DFT results

MgScAu2 (P63/mmc), neutral Mg vacancy, 32-atom cell | r2SCAN+SOC | density of electronic states g(E) within roughly 0.4 eV on either side of the Fermi level: 0.533 states/eV per atom
C40 TaSi2 (P6422), Na substituting for Si, 16.7% Na | DFT-HSE06 | density of electronic states g(E) within roughly 0.4 eV on either side of the Fermi level: 0.352 states/eV per atom
VRh3 (P63/mmc), neutral Rh vacancy, 24-atom cell | r2SCAN+SOC | density of electronic states g(E) within roughly 0.4 eV on either side of the Fermi level: 0.815 states/eV per atom
Sr2CaAu (Cmcm), yttrium incorporated on the calcium sublattice (YCa), 1/6 substitution | vdW-DF-cx | density of electronic states g(E) within roughly 0.4 eV on either side of the Fermi level: 0.998 states/eV per atom
Sn2GeSi (Cm), neutral O interstitial, 24-atom cell | DFT (LDA) (remark: doubtful: the average over energy may be far from the value at the Fermi level itself, and can even change the other way) | density of electronic states g(E) within roughly 0.4 eV on either side of the Fermi level: 0.056 states/eV per atom
MgNiSi (I4/mmm), neutral Si-on-Mg antisite, 30-atom cell | HISS | density of electronic states g(E) within roughly 0.4 eV on either side of the Fermi level: 0.272 states/eV per atom
LaPd4Ag2 (I4/mmm), gold incorporated on the silver sublattice (AuAg), 1/8 substitution | DFT-PBEsol | density of electronic states g(E) within roughly 0.4 eV on either side of the Fermi level: 0.402 states/eV per atom
Ba2AgIn3Sn4 (C222) | DFT-r2SCAN | density of electronic states g(E) within roughly 0.4 eV on either side of the Fermi level: 0.317 states/eV per atom
Y2PdGa (P4/mmm), silicon incorporated on the gallium sublattice (SiGa), 1/8 substitution | HSE12s | density of electronic states g(E) within roughly 0.4 eV on either side of the Fermi level: 0.462 states/eV per atom
tantalum diboride (P-3m1), lutetium incorporated on the tantalum sublattice (LuTa), 1/18 substitution | DFT-PBEsol | density of electronic states g(E) within roughly 0.4 eV on either side of the Fermi level: 0.302 states/eV per atom
HfPd14Ag (P4/mmm), neutral palladium vacancy (VPd) (site 2 of 5), supercell size: 32 atoms | DFT-HSE06 | density of electronic states g(E) within roughly 0.4 eV on either side of the Fermi level: 0.747 states/eV per atom
HfTi5C3N3 (P4mm) | r2SCAN+SOC | density of electronic states g(E) within roughly 0.4 eV on either side of the Fermi level: 0.315 states/eV per atom
Y3Ir2In4 (P-6) | optB88-vdW | density of electronic states g(E) within roughly 0.4 eV on either side of the Fermi level: 0.581 states/eV per atom
TaW (P-1), Mo substituting for Ta (site 3 of 4), 1 in 16 | AM05 | density of electronic states g(E) within roughly 0.4 eV on either side of the Fermi level: 0.664 states/eV per atom
PtNi5Al6 (Pmmm), neutral Al vacancy (next to 6 Al and 8 Ni), 24-atom cell | HSE12s | density of electronic states g(E) within roughly 0.4 eV on either side of the Fermi level: 0.337 states/eV per atom
A15 Ta3Au, vanadium incorporated on the gold sublattice, 12.5% V substitution | TM | density of electronic states g(E) within roughly 0.4 eV on either side of the Fermi level: 1.012 states/eV per atom